Computed values

* a free-standing (101) film of 6 cation layers cut from rutile (P42/mnm) TiO2, at -2% biaxial strain, bare: r²SCAN+rVV10 (remark: not checked against measurements) in-plane stress along the 4.49 Å cell edge in the bulk crystal at the same strain (tensile positive) -7.57 GPa, in-plane stress perpendicular to the 4.49 Å cell edge in the bulk crystal at the same strain (tensile positive) -9.75 GPa, absolute value of the bulk shear stress τxy at the film's strain (x along the 4.49 Å lattice vector, z along the film normal) 0.08 GPa, tensile (+) or compressive (−) surface stress along the cell's 4.49 Å axis 1.10 N/m, surface stress perpendicular to the 4.49 Å cell edge (tensile positive) 0.99 N/m, shear surface stress along the 4.49 Å cell edge (absolute value) 0.05 N/m